Within DFT-r2SCAN, Lu₂HfN₃ in P-3m1 is found to have a V/N of 12.6 A^3/atom.

Within DFT-HSE06, GeC (germanium carbide) in Imm2 is found to have a V/N of 12.1 A^3/atom.

Within DFT-PBEsol, Pb₄Se₂STe in Cm is found to have a V/N of 28.9 A^3/atom.

Within DFT-HSE06, HgAs₂S₄ in C2/m is found to have a theoretical Eg^dir of 2.244 eV.

Mn₂CoZn in P4mm (+1.5% isotropic strain within the (100) plane) was studied in DFT-HSE06, where its density of states N(E) averaged over approximately EF ± 0.2 eV equals 0.372 states/eV per atom, its spin polarization near the Fermi level equals -32.56 %, its maximum atom-resolved spin moment equals 4.499 Bohr magnetons, its total energy per atom referenced to zero strain equals 2.716 meV atom⁻¹ and its mean in-plane stress σ∥ (positive = tensile) equals 1.652 GPa.

zinc-blende magnesium selenide (-1.5% isotropic strain within the (001) plane) was studied in DFT-r2SCAN, where its density ρ equals 3.296 g cm⁻³, its ⟨dNN⟩ equals 2.567 Å, its shortest Se–neighbor distance in the first coordination shell equals 2.567 Å, its distance from Se to its farthest first-shell neighbor equals 2.567 Å and its out-of-plane strain normal to (001) equals 1.991 %. In experiments on unstrained MgSe (cubic), the density is 4.2 g/cm³.

Within DFT-r2SCAN, B₄PAs₂Sb in Pmm2 is found to have an average electron effective mass of 0.29 m_e.

AlScInN₃ in P2/m was studied in DFT-HSE06, where its density ρ equals 5.886 g cm⁻³, its ⟨dNN⟩ equals 2.161 Å, its lattice parameter a equals 5.411 Å, its length of lattice vector b equals 3.121 Å, its unit-cell parameter c equals 7.644 Å and its conventional-cell β equals 90.02 degrees.